Hg2CdTe3 (Imm2, #44), (010) facet, 20.7 Å thick; DFT (PBE); VBM depth below vacuum: 4.96 eV
InLuAsCl, neutral In on the Lu site in a sheet, 36-atom supercell; DFT (PBEsol) (remark: doubtful); VBM depth below vacuum: 5.00 eV
AlGa4P5 (I-4, #82), (100) facet, 13.1 Å thick; DFT (PBE); VBM depth below vacuum: 4.68 eV
wurtzite AlP (P63mc), (10-10) surface, 6.7 Å film; DFT (PBEsol); VBM depth below vacuum: 5.66 eV
Si3H, 2D form, Cl substituted for the outermost H atoms; WC; VBM depth below vacuum: 5.65 eV
Sc4S3Se3, 2D form; WC; VBM depth below vacuum: 6.50 eV
Sn2GeZnO4 (Pm, #6), 2D form, 2-layer; r2SCAN+rVV10 (remark: doubtful); VBM depth below vacuum: 4.08 eV
HfPtSe4 (C2/m), sheet, 2 layers; HSE06@PBE; VBM depth below vacuum: 5.55 eV